Crystal  Space group  Case  Method  Calculated bandgap [eV]  experiment
Ag2CdZn3Ga2S8  P1  at 4 GPa  revPBE0  3.6  -
monoclinic Pb$_2$ZnHgTe$_4$  P2/m, #10  at 1.5 GPa  hybrid DFT (HSE06)  0.0  -
tetragonal Sr$_4$Zr$_3$O$_{10}$  I4/mmm, #139  +3% uniaxial strain along [100]  M05-2X  8.1  -
trigonal Ce$_2$AgAuGe$_2$  P3m1, #156  -  DFT (r2SCAN)  0.0  -
tetragonal Ti$_2$Ru$_2$Co$_2$ZnAl  P-4m2, #115  -  WC  0.0  -
monoclinic SnAu$_2$SbBi$_2$  Cm, #8  at 1 GPa  hybrid DFT (HSE06)  0.0  -
tetragonal ScZrP$_2$  P4/mmm, #123  -  DFT (r2SCAN)  0.0  -
monoclinic Cs$_4$Pb$_4$I$_3$Cl$_9$  Pm, #6  +2% biaxial strain in the (100) plane  mBEEF  3.1  -
tetragonal Pb$_3$SiO$_5$  I4/mcm, #140  -  DFT (PBEsol)  1.7  -
monoclinic WCo$_4$Au$_4$  Cm, #8  on the lattice of WCo4Rh4  DFT (r2SCAN)  0.0  -
rhombohedral BaPbBr  R-3m, #166  on the lattice of BaPbI  HSE06+D3(BJ)  0.0  -
tetragonal BaCaSn$_2$O$_6$  P4/mmm, #123  -  hybrid DFT (HSE06)  3.0  -
C5H7F2N5  Pnma  -  rVV10  3.2  -
orthorhombic CH$_4$N$_2$Se  Pmc2$_1$, #26  +1.8% shear strain between [100] and [001]  HSE06+D3  4.0  -
tetragonal Li$_5$PO  P4/mmm, #123  -  HSE12  1.5  -
tetragonal AgCuBi  I4/mmm, #139  +2.4% uniaxial strain along [100], other dimensions held  DFT (LDA)  0.0  -
hexagonal UAs (uranium monoarsenide)  P6$_3$/mmc, #194  -  WC  0.0  UAs (Fm-3m): band gap 0 eV (a metal, no gap)
trigonal Pb$_3$F$_4$Br$_2$  P-3m1, #164  -  DFT (PBEsol)  3.2  -
monoclinic PdCrSe$_4$  P2/m, #10  spins alternating (001) planes  hybrid DFT (HSE06)  0.0  -
tetragonal Fe$_4$Pt$_4$Ni  I4/mmm, #139  -  HSE12  0.0  -
rhombohedral EuPtAl$_2$  R3m, #160  -  PBEsol+SOC  0.0  -
trigonal NiAl$_4$  P3$_1$21, #152  -  hybrid DFT (HSE06)  0.0  -
A15 Mo$_3$Pt  Pm-3n, #223  at 20 GPa  LAK  0.0  Mo3Pt (A15, Pm-3n) at ambient pressure: band gap 0 eV (a metal, no gap)
orthorhombic C$_{10}$H$_{10}$Ru  Pnma, #62  +3% shear strain between [100] and [001]  r²SCAN50  8.4  -
Si5S6  C2/m  -  hybrid DFT (HSE06)  0.0  -
Ag4Ge  P4/nbm  -  DFT (PBEsol)  0.0  Ag4Ge (phase not stated): band gap 0 eV (a metal, no gap)
monoclinic Ti$_4$S$_2$Te$_3$Se$_3$  Pm, #6  -  HISS  0.8  -
orthorhombic PbS (lead monosulfide)  Cmcm, #63  -  mBEEF  1.4  PbS (galena, Fm-3m): band gap 0.4 eV
NiAs-type NbS  P63/mmc  -  LDA (VWN)  0.0  -
rhombohedral PtCoNi$_2$Si$_8$  R-3m, #166  at 6 GPa  BEEF-vdW  0.0  -
tetragonal Ba$_3$In$_2$Se$_6$  I4/mmm, #139  -  DFT (PBEsol)  0.0  -
trigonal Hg$_3$Zn$_5$S$_5$Se$_3$  P3m1, #156  +0.5% biaxial strain in the (0001) plane  hybrid DFT (HSE06)  0.7  -